Calculated properties

Task: estimate the r2SCAN+rVV10 shifted to the HSE06 gap result for trigonal RbCuGa$_2$Cl$_8$ [P-3].
Answer: onset of direct absorption at 1 per μm 4.11 eV, calculated onset above band gap 0.48 eV, onset of direct absorption at 10 per μm 4.50 eV, direct absorption at 589 nm 0.00 per μm and efficiency of an ideal solar cell 0.5 μm thick by direct absorption 0.1 %